We ran RPBE//rev-vdW-DF2 on SiCH3 on the Si/Ti-terminated C54 TiSi2(131) surface (a < b < c setting) (remark: the same calculation in rev-vdW-DF2 missed its lab check) and found that its formation energy w.r.t. CH4(g) + SiH4(g) + H2(g) is -0.30 eV.

When an ordered monolayer of the carboxylic acid C13H23F3O2 (R-COOH → RCOO* + ½ H2, R = 12,12,12-trifluorododecyl) on clean Co(0001) single-crystal surface (surface density 3.81 molecules per nm², 1 in each cell) is calculated with rev-vdW-DF2 (remark: this kind of calculation missed its lab check), the monolayer height, measured from the uncoated surface's highest atom to the molecules' highest atom with H omitted is 14.6 angstrom.

When an O atom (bonded to O, and to Hf of the surface) of intact adsorbed O3 on fluorinated monoclinic HfO2(001), with 7.6 bridging F per nm² (coverage 0.95 per nm²) is calculated with r²SCAN+rVV10 (remark: one of several forms of this termination; the surface is metastable, as it has a lower form), the O–O bond length is 1.28 angstrom, the length of the O-Hf bond to the substrate is 2.40 angstrom and the z coordinate relative to the highest non-hydrogen atom of the slab without adsorbate is 1.2 angstrom.

When an O atom (bonded to 2 In and 2 Zn; to 2 In and 1 Zn without the defect; 2.44 Å from the defect) at an O vacancy holding one H (charge +1; as H on metal; the missing O was bonded to 2 In and 2 Zn; nearest metals Zn at 1.5 Å, In at 2.2 Å, In at 2.3 Å, Zn at 2.3 Å and Zn at 3.4 Å) in amorphous In-Ga-Zn-O (In:Ga:Zn = 3:1:1) is calculated with LAK on r²SCAN geometries (remark: such values missed their lab check; a learned potential made the glass), the NQCC C_Q for ¹⁷O is 2.81 MHz.